Compound & Case & Method & Remark & Core-level Zn 2p3/2 binding-energy shift (relative to the substrate's own line) [eV] & Initial-state part of the Zn 2p3/2 shift (relative to the substrate's own line) [eV] \\
\hline
hydroxylated (0001) surface of wurtzite ZnO with 5.6 bridging OH groups per nm² & surface Zn atom (bonded to 4 O; 1.3 Å below the adsorbate-free surface's top heavy atom; Zn-O 1.96 to 2.02 Å; one of 2 alike) beside the adsorbed product of the step O-H* + O-GaMe2* → (O)2GaMe* + CH4 (earlier: GaMe3 binds at O-H and loses Me as CH4), θ = 0.92 nm⁻² & r²SCAN ΔSCF on r²SCAN+rVV10 geometries & its lab check passed, but had no case like this; the slab has an unscreened polarization field; the slab's own field lowers the top's lines by roughly 0.2 eV against the substrate's; the product may have lower forms & -0.13 & -0.29 \\